DFT results

compound  symmetry  case  theory  remark  result
carbon  Fd-3m  oxygen-germanium pair (O(C)–Ge(C)), charge +1, spin 1/2, about Cs symmetry, nucleus: C with 4 C at 1.50 to 1.55 Å, 1.5 Å from the atom with the most spin  PBEsol on HSE06 geometries  -  isotropic ¹³C hyperfine coupling constant -16.2 MHz; axial component b of the carbon-13 hyperfine tensor (A∥ = a + 2b) -1.05 MHz; N↑ − N↓ in the atom's Voronoi cell 0.001 electrons
4H-silicon carbide  -  titanium-sulfur pair (Ti(Si)–S(C)), 4H polytype, charge +1, spin 1/2, on the quasi-cubic site of C and the quasi-cubic site of Si, about Cs symmetry, nucleus: C with 4 Si at 1.87 to 1.89 Å, 4.05 Å from the atom with the most spin, mean of 2 alike  HSE  not fully relaxed  isotropic ¹³C hyperfine coupling constant 12.5 MHz; axial component b of the carbon-13 hyperfine tensor (A∥ = a + 2b) 0.96 MHz; N↑ − N↓ in the atom's Voronoi cell 0.009 electrons; spin-up minus spin-down s occupation in the atom's PAW sphere 0.002 electrons; l = 1 component of the spin population in the atom's PAW sphere 0.004 electrons
sapphire (alumina)  -  gallium-carbon pair (Ga(Al)–C(O)), charge +1, spin 1/2, about C1 symmetry, nucleus: C with 1 O at 1.52 Å, 2 Al at 1.94 to 2.04 Å and 1 Ga at 2.01 Å, part of the defect and with the most spin  DD-PBE0 on HSE06 geometries  this charge is never the stable one  isotropic ¹³C hyperfine coupling constant 66.6 MHz; axial component b of the carbon-13 hyperfine tensor (A∥ = a + 2b) 69.2 MHz; N↑ − N↓ in the atom's Voronoi cell 0.675 electrons
α-quartz SiO2  P3221  C on O's site next to S on O's site, charge +1, spin 1/2, about C1 symmetry, nucleus: C with 1 S at 1.76 Å and 2 Si at 1.86 Å, part of the defect and with the most spin  PBEsol on HSE06 geometries  -  isotropic ¹³C hyperfine coupling constant 57.1 MHz; axial component b of the carbon-13 hyperfine tensor (A∥ = a + 2b) 61.1 MHz; N↑ − N↓ in the atom's Voronoi cell 0.662 electrons